HSE06 run on MoW3Ge2Si6 (space group #12), Ga substitutional on Si (next to 3 Mo, 5 Si and 2 W), site fraction 1/18 (remark: doubtful: it includes the strain energy of another functional's geometry) finished: ΔE_sub = 0.5 eV
OFR2 run on CoTi2 (space group #227) finished: density of states within about 0.4 eV of the Fermi energy = 1.195 states/eV per atom
HSE06 run on Nb2RhAl3 (space group P63/mmc), (10-10) surface, 4.5 Å film finished: vacuum work function = 3.8 eV
HISS run on Ru5V4Zr (space group #123), neutral antisite Zr on the Ru sublattice (14-fold site), 40-atom supercell finished: density of states within about 0.4 eV of the Fermi energy = 0.587 states/eV per atom